Simulation summary

the Si diffusion step along Si⁰–Si³⁺–O in SiO$_{2}$/Si(001) interface model A (entry 37, d(Si–Si) = 2.33 Å, ∠Si–O–Si = 143°) at strain ε = +3.0% was studied in PET-MAD (a learned potential), where its formation energy relative to the atom in crystalline Si equals 2.89 eV and its energy change in the hop equals 2.09 eV.